Calculated properties

Q: What does r2SCAN+D4 give for tetragonal scandium oxyiodide (ScOI) (P4/nmm)?
A: The formation energy is -2.80 eV per atom.